First-principles data

an O vacancy near the interface of amorphous Al2O3 on monolayer MoS2, 2.1 Å into the amorphous Al2O3 from interface 1, at a site bonded to 3 Al | HISS (remark: one site in one model; shallow levels aren't counted; a nearby site is lower; a lower state of another sort isn't counted; includes a wider rearrangement of the stack; a lower structure may be missing) | stable charge across the gap of monolayer MoS2 2 e